Crystal & Symmetry & Method & ν$_{VRH}$ \\
\hline
YF$_3$ (yttrium fluoride) & Pm$\bar{3}$m & PBEsol & 0.328 \\